Crystal; System; Theory; Remark; Core-electron binding energy shift ΔCEBE of In 3d from the In mean in the defect-free film [eV]
a-InGaZnO4 (cooling rate 3 K/ps); "In atom (neighbours O at 2.10, 2.11, 2.15, 2.18, 2.19 and 2.26 Å; nearest metal Ga at 2.98 Å), melt-quench model no. 7, without defects"; r2SCAN ΔSCF; "not checked against measurements; a learned potential made the glass"; -0.62